Calculated properties

When Ca_Ag in CaLaAgTe3 [P21/m] is calculated with r2SCAN+rVV10 with HSE06 band edges, the (+/0) thermodynamic transition level above the valence band edge is 1.23 eV and the (+/0) thermodynamic transition level below the conduction band edge is 0.02 eV.